CsMgInAs2 [#12], (010) surface plane, film 4.4 angstroms in thickness by r2SCAN meta-GGA → surface energy 0.43 J/m2
Sb6S4Te5 [#12], two-dimensional structure, 1 monolayer by HSE06+D3 → cleavage energy 0.23 J/m2
TaNbMo2S8 [#25], Fe-on-Nb substitution (Fe_Nb), on 1 of 4 sublattice sites by r2SCAN meta-GGA (remark: doubtful: it includes the strain energy of another functional's geometry) → substitution energy 2.12 eV
MnPtTe4 [#10] by DFT (PBEsol) → lattice constant a 5.386 Å, lattice constant b 3.905 Å, lattice constant c 6.857 Å, density 8.756 g/cm³, mean distance to the nearest neighbour 2.628 Å, mean distance from Pt to its 6 nearest neighbours 2.683 Å
Hf3TaMn4 [#123] by r2SCAN meta-GGA → density of states within about 0.4 eV of the Fermi level 0.887 states/eV per atom, spin polarisation near the Fermi level -59.06 %, largest spin moment on one atom 1.678 μB
UCu2P2 [#164], (11-20) surface plane, film 5.8 angstroms in thickness by PBEsol+D3(BJ)-ATM → calculated band gap 0.00 eV
CoAg [#164], Fe-on-Co substitution (Fe_Co) (3-fold site), 6.25% Fe doping by OFR2 (remark: doubtful: differences from other cells or methods may come from unequal k-meshes, smearings or other settings) → spin polarisation near the Fermi level -57.00 %, net spin moment of the cell 28.41 μB
Hf2PtAl2 [#127], Ga-on-Al substitution (Ga_Al), on 1 of 16 sublattice sites by HSE06 hybrid DFT → substitution energy -0.06 eV
Mg2Pd3Zn4 [C2/m], (010) surface, 7.8 Å film by MS-PBEl → density of states within about 0.2 eV of the Fermi level 0.342 states/eV per atom
La2YNi2B2N3 [#139] by HISS → density of states within about 0.2 eV of the Fermi level 0.345 states/eV per atom
Mg2ZnO3 [#65], (010) surface plane, film 6.4 angstroms in thickness by WC → electron affinity 2.82 eV
Ru3Co3CuNi [#25] by DFT (PBEsol) → mean distance from Ni to its 12 nearest neighbours 2.550 Å